| Formula | Space group | Method | Result |
|---|---|---|---|
| MoTa$_{2}$ (102) | I4/mmm, no. 139 | r2SCAN | surface energy 2.95 J/m² |
| Rh$_{2}$CeSi (150) | Cmcm, no. 63 | r2SCAN | WF 3.79 eV |
| monoclinic As$_{2}$Te$_{3}$ | - | perturbation theory (r²SCAN) | high-frequency dielectric constant ε$_{∞}$ used in the AMSET calculation 29.5 |
| Pb$_{3}$BaLi$_{2}$ | P6/mmm, no. 191 | r2SCAN | K$_{0}$ 32 GPa |
| Ag2GeO3 | P212121 | r2SCAN | mean atomic volume 14.3 Å³ per atom |
| LaSrTe$_{2}$ | P-3m1, no. 164 | r²SCAN+rVV10 | ρ 5.68 g/cm³; E$_{compound}$ − E$_{competing}$ phases 12 meV atom⁻¹; energy of cohesion 4.72 eV atom⁻¹; DOS at the Fermi level 0.39 per eV per atom |
| Na2MnSnS4 | P2/m | r²SCAN+rVV10 | maximum local moment m$_{max}$ 4.36 Bohr magnetons; magnetisation μ$_{0M}$ 0.00 T; FM stabilisation energy against the most favourable competing order -6 meV per magnetic atom |
| Co$_{8}$Mn | I4/mmm, no. 139 | r²SCAN+rVV10 | mean atomic volume 11.0 Å³ per atom |
| As$_{2}$Te$_{2}$Se | R-3m, no. 166 | HSE06+D3 | mean atomic volume 24.7 Å³ per atom |
| ordered ScMg$_{0.75}$Zn$_{0.25}$ | P4/mmm, no. 123 | PBEsol | net magnetic moment μ 0.00 μB per atom |
| C$_{6}$H$_{2}$F$_{4}$ | P2$_{1}$/c, no. 14 | vdW-DF2 | net magnetic moment μ 0.00 μB per atom |
| chalcopyrite GaAgTe$_{2}$ | - | HSE06 with spin-orbit coupling | DOS effective mass of electrons in the n region 0.16 m0; calculated minimum direct gap minus fundamental gap 0.00 eV |
| ordered ZnGeSb$_{0.5}$As$_{1.5}$ | C2, no. 5 | HSE06 | calculated smallest valence-to-conduction band separation at the same k-point 0.72 eV; ρ 5.35 g/cm³; E$_{compound}$ − E$_{competing}$ phases 22 meV atom⁻¹ |
| CaPbTi2O6 | Pmc21 | PBEsol | mean atomic volume 11.7 Å³ per atom |
| AlFeSr$_{2}$O$_{6}$ | P4/mmm, no. 123 | r²SCAN, with independent particles | extinction coefficient κ of the film at a wavelength of 248 nm 0.42; real part of the film's complex refractive index at 248 nm 1.59 |
| LiSrP | P63/mmc | PBEsol, with the gap widened to HSE06's | high-frequency dielectric constant with the band gap corrected to the HSE06 value 7.1; static relative permittivity ε$_{r}$ with the bandgap opened to match HSE06 24.0 |
| CsO$_{3}$ | P2$_{1}$/c, no. 14 | Boltzmann equation in the hybrid HSE06 | mode-averaged relative phonon linewidth ⟨Γ/ω⟩ (HSE06 + BTE, 300 K) 75.35 % |
| V$_{3}$CaO$_{8}$ | P2$_{1}$/m, no. 11 | a learned potential, on a structure that the potential relaxed and DFT didn't | volume after relaxation with a machine-learning interatomic potential instead of DFT 12.47 Å³ per atom; MLFF formation energy E$_{form}$ of the MLFF-optimised structure without DFT re-optimisation -2.639 eV atom⁻¹; energy relative to competing phases from a machine-learning potential, on a geometry optimized with the potential but not with DFT 22 meV atom⁻¹ |
| Y$_{2}$TeS$_{2}$ | P-3m1, no. 164 | Boltzmann equation in r²SCAN+rVV10 | r2SCAN BTE coherent share of κ$_{lat}$ at 300 K 3.00 %; κ$_{ph}$ anisotropy ratio (max/min, 300 K, r2SCAN-BTE) 1.23; r2SCAN BTE phonon thermal conductivity κ$_{ph}$ in the direction of poorest heat conduction at 300 K 3.10 W/mK; average phonon linewidth-to-frequency ratio at 300 K from the Boltzmann transport equation with r2SCAN 1.90 %; average lattice thermal conductivity at 300 K (r2SCAN+rVV10) 3.33 W/mK |
| TaLiTeO$_{6}$ | R3, no. 146 | r2SCAN | α$_{V}$/3 at 300 K (r2SCAN, full QHA) 8.5 ppm/K; absolute ratio of negative- to positive-Grüneisen mode contributions to thermal expansion at 300 K, calculated with r²SCAN 0.00 %; min. directional CLTE (r2SCAN, 300 K) 0.7 ppm/K; r2SCAN linear thermal expansion coefficient (LTEC) along the direction of maximum expansion at 300 K 12.1 ppm/K |
| ordered Cd$_{0.5}$Zn$_{0.5}$SnSb$_{2}$ | I-4, no. 82 | r²SCAN+rVV10 | E$_{form}$ -0.06 eV atom⁻¹ |
| In$_{6}$HgCs | R-3m, no. 166 | r2SCAN | E$_{form}$ -0.12 eV atom⁻¹ |
| MoSc$_{2}$ | P4/nmm, no. 129 | r²SCAN+rVV10 | ρ 4.86 g/cm³; E$_{compound}$ − E$_{competing}$ phases 54 meV atom⁻¹; energy of cohesion 4.76 eV atom⁻¹; DOS at the Fermi level 0.75 per eV per atom |
| WY$_{6}$O$_{12}$ | R-3, no. 148 | r2SCAN | K$_{0}$ 156 GPa |